Simulation summary

## Ag1 Li1 Nb2 Pd2 (Amm2)
WC results
cell volume per atom: 15.8 Å3/atom

## Mg1 Se3 Te1 Zn3 (Amm2)
r²SCAN results
cell volume per atom: 25.1 Å3/atom